Computed values

formula & space group & method & enthalpy of formation [eV atom⁻¹] \\
\hline
HfNbC$_2$ & P4/mmm, No. 123 & DFT (PBE) & -0.82 \\